1. bare Cu(111) slab, inhibitor layer of phenol (bound by phenol → C6H5O* + ½ H2), 1.48 nm² surface unit cell, packing density 0.7 molecules/nm²: r²SCAN+rVV10 mean length of the O-Cu bonds to the surface 1.99 Å, mean length of the C-Cu bonds to the surface 2.24 Å, mean Bader charge of a molecule's largest adsorbed fragment -0.59 e, change in the cell's dipole moment from the uninhibited surface (positive if its positive end points outward) 0.37 e Å
2. Cu native-oxide surrogate, Cu2O(100) with 5.6 bridging OH per square nanometer, inhibitor layer of acetic acid (bound by AcOH + OH* → C2H3O2* + H2O), 1.43 nm² surface unit cell, packing density 0.7 molecules/nm²: r²SCAN+rVV10 mean length of the O-Cu bonds to the surface 1.87 Å, mean Bader charge of a molecule's largest adsorbed fragment -0.70 e, change in the cell's dipole moment from the uninhibited surface (positive if its positive end points outward) -0.07 e Å